Computed values

According to GGA-PBEsol, Mo migration along the Σ5 (210)[001] symmetric tilt grain boundary in fcc Ir (remark: the same calculation in r2SCAN missed its lab check) has a migration energy of the Mo–vacancy pair on Ir sites along [001] of 1.74 eV, a migration energy of the Mo–vacancy pair on Ir sites along [1-20] of 2.07 eV, an Em of the Mo interstitial/interstitialcy along [001] of 1.51 eV and an Em of the Mo interstitial/interstitialcy along [1-20] of 1.92 eV.